| Compound | System | Method | Result |
|---|---|---|---|
| hexagonal wurtzite GaN with a cation-site Zn fraction of 8.33% and an anion-site O fraction of 8.33% | no applied stress, one SQS realization with cell contents Ga44Zn4N44O4 | r²SCAN+rVV10 | (Z*11 + Z*22)/2 of Ga, mean, with axis 3 along c 2.64 e; mean BEC of Ga along c 2.77 e; (Z*11 + Z*22)/2 of Zn, mean, with axis 3 along c 1.95 e; mean BEC of Zn along c 2.07 e; (Z*11 + Z*22)/2 of N, mean, with axis 3 along c -2.59 e; mean BEC of N along c -2.72 e |
| wurtzite GaN with oxygen substituted on 6.25% of anion sites and a compensating cation-vacancy concentration of 2.08% of cation sites | Ga47N45O3 cell at its equilibrium lattice parameters | r²SCAN+rVV10 | (Z*11 + Z*22)/2 of Ga, mean, with axis 3 along c 2.64 e; mean BEC of Ga along c 2.76 e; (Z*11 + Z*22)/2 of N, mean, with axis 3 along c -2.61 e; mean BEC of N along c -2.70 e; (Z*11 + Z*22)/2 of O, mean, with axis 3 along c -2.15 e; mean BEC of O along c -2.80 e |
| wurtzite-type GaN with lanthanum substituted on 16.7% of the cation sites | (0001)-oriented film at +2% biaxial strain, single Ga40La8N48 special quasirandom structure | r²SCAN+rVV10 | (Z*11 + Z*22)/2 of Ga, mean, with axis 3 along c 2.72 e; mean BEC of Ga along c 2.78 e; (Z*11 + Z*22)/2 of La, mean, with axis 3 along c 3.82 e; mean BEC of La along c 4.08 e; (Z*11 + Z*22)/2 of N, mean, with axis 3 along c -2.91 e; mean BEC of N along c -3.00 e |
| wurtzite GaN with Be on 18.8% of the cation sites and compensating vacancies on 6.25% of the N sites | stress-free, one quasi-random Ga39Be9N45 cell | r²SCAN+rVV10 | (Z*11 + Z*22)/2 of Ga, mean, with axis 3 along c 2.56 e; mean BEC of Ga along c 2.67 e; (Z*11 + Z*22)/2 of Be, mean, with axis 3 along c 1.56 e; mean BEC of Be along c 1.75 e; (Z*11 + Z*22)/2 of N, mean, with axis 3 along c -2.53 e; mean BEC of N along c -2.66 e |
| wurtzite-type GaN with erbium substituted on 41.7% of the cation sites | no applied stress, one SQS realization with cell contents Ga28Er20N48 | r²SCAN+rVV10 | (Z*11 + Z*22)/2 of Ga, mean, with axis 3 along c 2.75 e; mean BEC of Ga along c 2.81 e; (Z*11 + Z*22)/2 of Er, mean, with axis 3 along c 2.98 e; mean BEC of Er along c 3.28 e; (Z*11 + Z*22)/2 of N, mean, with axis 3 along c -2.85 e; mean BEC of N along c -3.00 e |
| wurtzite-type GaN with yttrium substituted on 8.33% of the cation sites | (0001)-oriented film at -3% biaxial strain, single Ga44Y4N48 special quasirandom structure | r²SCAN+rVV10 | (Z*11 + Z*22)/2 of Ga, mean, with axis 3 along c 2.61 e; mean BEC of Ga along c 2.78 e; (Z*11 + Z*22)/2 of Y, mean, with axis 3 along c 3.29 e; mean BEC of Y along c 3.40 e; (Z*11 + Z*22)/2 of N, mean, with axis 3 along c -2.67 e; mean BEC of N along c -2.83 e |
| wurtzite GaN with O on 12.5% of the anion sites and compensating vacancies on 4.17% of the cation sites | stress-free, Ga46N42O6 cell | r²SCAN+rVV10 | (Z*11 + Z*22)/2 of Ga, mean, with axis 3 along c 2.63 e; mean BEC of Ga along c 2.77 e; (Z*11 + Z*22)/2 of N, mean, with axis 3 along c -2.56 e; mean BEC of N along c -2.71 e; (Z*11 + Z*22)/2 of O, mean, with axis 3 along c -2.30 e; mean BEC of O along c -2.25 e |
| wurtzite GaN with Mg on 4.17% of the cation sites and Ti on 4.17% of the cation sites | stress-free, one quasi-random Ga44Mg2Ti2N48 cell | r²SCAN+rVV10 | (Z*11 + Z*22)/2 of Ga, mean, with axis 3 along c 2.66 e; mean BEC of Ga along c 2.79 e; (Z*11 + Z*22)/2 of Mg, mean, with axis 3 along c 1.87 e; mean BEC of Mg along c 2.01 e; (Z*11 + Z*22)/2 of Ti, mean, with axis 3 along c 3.27 e; mean BEC of Ti along c 3.75 e |